Calculated properties

- orthorhombic ZrIrAs in Imm2, orthorhombic: r2SCAN+rVV10 density of states within about 0.2 eV of the Fermi energy 0.341 states/eV per atom
- tetragonal PdFeCl$_{4}$ in I$\bar{4}$, tetragonal, neutral Pd vacancy ($\mathrm{V_{Pd}}$), 24 atoms per supercell, pure elements as reference: DFT (PBEsol) formation enthalpy 0.2 eV
- RhPdZnGa, (110)-oriented film, thickness ≈ 8 Å, Al substituted for the outermost Ga: rev-vdW-DF2 (remark: doubtful) density of states within about 0.2 eV of the Fermi energy 0.376 states/eV per atom
- rhombohedral SnSi$_{8}$C in R3m, rhombohedral, (11$\bar{2}$0) face, film 5.6 angstroms in thickness: DFT (PBEsol) density of states within about 0.2 eV of the Fermi energy 0.130 states/eV per atom
- monoclinic Rb$_{2}$Ag$_{4}$S$_{3}$ in C2/m, monoclinic, I atom occupying a S lattice site ($\mathrm{I_{S}}$) (site 3 of 3), 1/12 substitution: hybrid DFT (HSE06) calculated maximum bandgap in the neighbourhood of the Fermi energy 0.665 eV, calculated energy separation between the highest filled and lowest empty states 0.000 eV
- orthorhombic La$_{3}$Pd in Cmcm, orthorhombic, (110) face, film 7.3 angstroms in thickness: hybrid DFT (HSE06) density of states within about 0.4 eV of the Fermi energy 1.147 states/eV per atom
- monoclinic GaAlInN$_{3}$ in Cc, monoclinic: HLE16 (remark: doubtful) harmonic mean of the directional hole effective masses 0.615 m₀
- Zr$_{2}$PbC MAX phase, (11$\bar{2}$0) face, film 5.1 angstroms in thickness: DFT (PBEsol) E$_{surf}$ 2.0 J m⁻²
- RhCoNi4Al6 in Pmm2, neutral Ni vacancy (site 2 of 4), 24-atom cell: DFT (r2SCAN) mean outward relaxation of the nearest neighbours around the defect -0.059 angstrom, maximum host-atom displacement Δr$_{max}$ 0.085 angstrom
- YScAuAg in F-43m, neutral O interstitial, 32-atom cell: DFT (r2SCAN) density of states within about 0.4 eV of the Fermi energy 0.647 states/eV per atom
- tetragonal Sr$_{4}$Mg$_{3}$Al in P4/mmm, tetragonal, (110) face, film 5.7 angstroms in thickness: r2SCAN+rVV10 density of states within about 0.2 eV of the Fermi energy 0.872 states/eV per atom
- orthorhombic Mg$_{2}$Rh$_{3}$In in Cmmm, orthorhombic, (010) face, film 13.2 angstroms in thickness: DFT (PBEsol) vacuum work function 4.4 eV
- AuInTe2 in Pccm: PET-OMat-S+D3(BJ) (machine-learned potential) (remark: doubtful: it relaxed to a cell whose proportions differ from the given one's by over 8%) modulus of rigidity (Hill average) 11.74 GPa, aggregate Young's modulus Y (VRH) 29.69 GPa, ν$_{VRH}$ 0.264
- Ga3Al5P8 in Amm2, Zn substituting for Ga (site 2 of 2), 1 in 6: DFT (r2SCAN) substitution energy E$_{sub}$ 1.2 eV
- rhombohedral Cd$_{2}$Zn$_{2}$S$_{3}$Te in R3m, rhombohedral, Se atom occupying a Te lattice site ($\mathrm{Se_{Te}}$), 1/4 substitution: hybrid DFT (HSE06) calculated maximum bandgap in the neighbourhood of the Fermi energy 0.759 eV, calculated energy separation between the highest filled and lowest empty states 0.759 eV
- tetragonal MgAg$_{2}$Sn in P4/mmm, tetragonal, neutral Sn antisite on the Ag site ($\mathrm{Sn_{Ag}}$), supercell of 32 atoms: DFT (r2SCAN) mean outward relaxation of the nearest neighbours around the defect 0.075 angstrom, maximum host-atom displacement Δr$_{max}$ 0.099 angstrom
- trigonal Hf$_{2}$Ni$_{4}$ZnIn in P$\bar{3}$m1, trigonal, (10$\bar{1}$0) face, film 10.8 angstroms in thickness: DFT (PBEsol) vacuum work function 4.0 eV
- monoclinic CsZnAs in C2/m, monoclinic, Sn atom occupying an As lattice site ($\mathrm{Sn_{As}}$), 1/12 substitution: r2SCAN+D3(BJ) substitution energy E$_{sub}$ 1.7 eV
- cubic Ta$_{3}$Nb$_{4}$Mo in Im$\bar{3}$m, cubic: DFT (r2SCAN) crystal density 11.87 g/cm3, average nearest-neighbor distance 2.842 angstrom, cell length a 6.563 angstrom, mean bond length at the Mo site for 8-fold coordination 2.842 angstrom, mean bond length at the Nb site for 8-fold coordination 2.842 angstrom
- monoclinic Sr$_{6}$Se$_{2}$TeS$_{3}$ in Cm, monoclinic: evGW@r2SCAN calculated electronic band gap 3.7 eV
- orthorhombic WMoGe$_{4}$ in Cmmm, orthorhombic, (010) face, film 12.3 angstroms in thickness: hybrid DFT (HSE06) vacuum work function 4.5 eV
- cubic Ta$_{2}$WRu in Fm$\bar{3}$m, cubic, neutral Ru antisite on the W site ($\mathrm{Ru_{W}}$), 32 atoms per supercell, pure elements as reference: PET-MAD-S 1.6 (machine-learned potential) formation enthalpy -0.7 eV
- RuNiGaAl in Pmmm, Si substituting for Al, 1 in 8: rev-vdW-DF2 density of states within about 0.4 eV of the Fermi energy 0.366 states/eV per atom
- monoclinic Mn$_{2}$CoS$_{2}$O$_{4}$ in Cm, monoclinic: rVV10 density of states within about 0.4 eV of the Fermi energy 0.433 states/eV per atom, spin polarisation of the electronic states near the Fermi level 58.52 %, largest atomic spin magnetic moment 2.599 μB